PBEsol on HSE06 geometries gives the zinc-zinc pair (Zn<sub>In</sub>–Zn<sub>In</sub>) in c-In<sub>2</sub>O<sub>3</sub> (charge -1, spin 1/2, on the In site with 6 O at a mean 2.18 Å and the In site with 6 O at a mean 2.19 Å, about C1 symmetry, nucleus: In with 6 O at 2.14 to 2.25 Å, 2.25 Å from the atom with the most spin) (remark: this charge is never the stable one) a quadrupole coupling eQVzz/h of ¹¹⁵In of -69.4 MHz and a net spin on the atom (in its Voronoi cell) of -0.006 electrons. r2SCAN gives an O atom (bonded to 2 In and 1 Zn; 2.62 Å from the defect) at interstitial H (charge -1; as H on metal; nearest metals Zn at 1.7 Å, In at 1.9 Å, Zn at 2.2 Å, Zn at 3.3 Å and In at 3.5 Å) in amorphous indium gallium zinc oxide with an atomic ratio of In:Ga:Zn = 5:1:6 (remark: such values missed their lab check; a learned potential made the glass; usually not the lowest form at this charge) a quadrupole coupling C_Q of ¹⁷O of 4.25 MHz and a field-gradient asymmetry η of 0.75. r2SCAN gives a Zn atom (bonded to 3 O; 3.53 Å from the defect) at an O vacancy holding two H (charge 0; as two H on metals; the missing O was bonded to 4 Zn; nearest metals Zn at 2.0 Å, Zn at 2.1 Å, Zn at 2.4 Å, Zn at 2.8 Å and Zn at 2.9 Å) in amorphous Ga-Zn-O with Ga:Zn = 1:5 (remark: such values missed their lab check; a learned potential made the glass; includes a lasting rearrangement of the glass) a quadrupole coupling C_Q of ⁶⁷Zn of 51.3 MHz and a field-gradient asymmetry η of 0.18. r2SCAN ΔSCF on HSE06+D3(BJ) geometries gives a Mo atom (bonded to 5 S at 2.36 to 2.38 Å; 2.4 Å from the defect's centre; 3.0 Å into the monolayer MoS2 from the other interface) at an S vacancy (charge 0; 1.6 Å into the monolayer MoS2 from the interface) in a stack of non-crystalline Al<sub>2</sub>O<sub>3</sub> on top of a single MoS<sub>2</sub> monolayer (remark: atoms' shifts narrowly missed their lab check; one small model of the interface) a core-level Mo 3d binding-energy shift (relative to the mean line inside the monolayer MoS2 without the defect) of -0.12 eV. r2SCAN gives an O atom (bonded to 2 In and 2 Zn; 3.28 Å from the defect) at an O vacancy holding one H (charge +1; as H on metal; the missing O was bonded to 1 In and 2 Zn; nearest metals Zn at 1.9 Å, In at 1.9 Å, Zn at 2.4 Å, In at 3.4 Å and In at 3.5 Å) in amorphous In-Zn-O with In:Zn = 2:1 (remark: such values missed their lab check; a learned potential made the glass) a quadrupole coupling C_Q of ¹⁷O of 5.53 MHz and a field-gradient asymmetry η of 0.78. r2SCAN+rVV10 predicts that a single Na adatom on bare Si(100), with buckled dimers (p(2×2)) has a distance to the nearest Si atom (at the easiest hop's saddle) of 2.92 Å, a height above the clean surface's outermost atom (at the easiest hop's saddle) of 1.09 Å, a Bader charge (at the easiest hop's saddle) of 0.87 e and a magnitude of its Hirshfeld spin moment (at the easiest hop's saddle) of 0.01 μB. PBEsol on HSE06 geometries gives a substitutional magnesium dopant in diamond-cubic Ge (at the measured lattice, charge -1, spin 1/2, about Cs symmetry, nucleus: Mg with 4 Ge at 2.51 to 2.57 Å, part of the defect, 2.57 Å from the atom with the most spin) (remark: not fully relaxed; probably depends on the cell's size; sensitive to the k-mesh; the isotropic part lacks core polarization) an isotropic ²⁵Mg hyperfine coupling a of -0.46 MHz and an axial ²⁵Mg hyperfine coupling b (A∥ = a + 2b) of -1.32 MHz. HISS + transition-state theory with a kT/h prefactor predicts that a Si dangling bond bonded to two Si atoms and one Ge atom near the interface of a HfO<sub>2</sub>/SiO<sub>2</sub> gate stack on strained Si<sub>0.75</sub>Ge<sub>0.25</sub>(001), Si<sub>0.75</sub>Ge<sub>0.25</sub> at the in-plane lattice constant of Si (0.4 Å into the Si0.75Ge0.25 from interface 1, the upper (001) face of Si0.75Ge0.25 against SiO2, total charge -1, reaction: Si-H + H in a bond of the channel → bare Si + H2) (remark: one path at one site in one model; the bonds that change differ from those named; the same calculation in HSE06 missed its lab check) has a log10 of the zero-point-corrected forward rate per second (at 125 °C) of -1.5, a log10 of the zero-point-corrected forward rate per second (at 400 °C) of 4.6, a log10 of the zero-point-corrected reverse rate per second (at 125 °C) of -4.2 and a log10 of the zero-point-corrected reverse rate per second (at 400 °C) of 3.0. B3LYP-D4/C-PCM with no outer waters predicts that [MoO(C<sub>4</sub>H<sub>4</sub>O<sub>6</sub>)(OH)(H<sub>2</sub>O)<sub>2</sub>] in water (distorted octahedral, doublet, ligand bound by 1 alcohol O and 1 carboxyl O, protonated at alcohol O and carboxyl O; ligand, in any protonation state: L-tartrate) has a O-H bond length of the most positive H of 0.973 Å, a zero-point energy of 419.1 kJ/mol and a coordination number of Mo of 6. r2SCAN+rVV10//rev-vdW-DF2 gives the reaction AlH(CH3)* → AlH* + CH3* on Al-terminated D023-ZrAl3(110) (remark: the same calculation in rev-vdW-DF2 missed its lab check) an activation barrier from the adsorbed reactant of 0.62 eV. one-shot HSE06 on r2SCAN+rVV10 orbitals and geometries gives a free-standing (100) film of 6 cation layers cut from body-centred tetragonal (P42/mnm) AlN (indexed on a 5.3 × 5.3 × 3.1 Å cell, 2×1 cell, with 3 H2O taken up on each face per 33 Å² cell) (remark: not checked against measurements; sensitive to the arrangement of H; the k-mesh can miss a band edge) an ionisation energy (mean of both faces) of 6.20 eV, an electron affinity (mean of both faces) of 1.23 eV and a calculated band gap (counting any surface states) of 4.97 eV. LDA gives vacancy-compensated Ca-doped Pca2₁ HfO<sub>2</sub>, Ca on 6.25% of cation sites and vacancies on 3.12% of O sites (coherent with the (111) plane of the polar phase at 0% biaxial strain, in its own most stable orientation, one SQS supercell (Hf<sub>30</sub>Ca<sub>2</sub>O<sub>62</sub>)) (remark: not checked against measurements) a calculated band gap (counting any defect levels) of 3.55 eV. PBEsol ΔSCF on HSE06 geometries gives an In atom (bonded to 5 O at 2.03 to 2.50 Å; 2.4 Å from the defect's centre; 3.1 Å into the amorphous In2O3 from the interface) at an O vacancy (charge 0; 1.3 Å into the amorphous In2O3 from the interface) in a stack of all-amorphous HfO<sub>2</sub>-on-In<sub>2</sub>O<sub>3</sub> stack (remark: atoms' shifts narrowly missed their lab check; one small model of the interface) a core-level In 3d binding-energy shift (relative to the same atom without the defect) of 0.10 eV, an initial-state part of the In 3d shift (relative to the same atom without the defect) of 0.42 eV and a final-state (screening) part of the In 3d shift (relative to the same atom without the defect) of -0.32 eV. HSE06 gives GaN (wurtzite), Li content 16.7% and Ta content 16.7% of cation sites (zero stress, one Ga<sub>32</sub>Li<sub>8</sub>Ta<sub>8</sub>N<sub>48</sub> special quasirandom structure (SQS), single-domain) (remark: not checked against measurements; functionals disagree widely) a piezoelectric constant e33 of 0.81 C/m². rev-vdW-DF2 predicts that the surface reaction CH<sub>3</sub>CH<sub>2</sub>OH_ads → CH<sub>3</sub>CHOH_ads + H_ads on Mo(110) with 8.9 × 10¹⁴ cm⁻² of preadsorbed Cl (slab area 1.12 × 10⁻¹⁴ cm² per cell) (remark: this method missed its lab check on clean surfaces' barriers; the layer rearranges into a higher form than its reference, and a lower one may exist; an adsorbed state may be short-lived; only an estimate, as no saddle converged) has a reverse activation barrier from the separately adsorbed products of 0.15 eV. HSE06-D3(BJ)//r2SCAN+rVV10 predicts that the reaction Ni* + ZrCl4(g) → [1 Zr in Ni's place, with 2 Cl adsorbed]* + NiCl2(g) at a top Ni atom (originally bonded to 5 O) on bare (100) facet of NiO (periodic surface cell, 1.38 nm² in area) (remark: not checked against measurements) has a reaction energy of the conversion of -1.76 eV.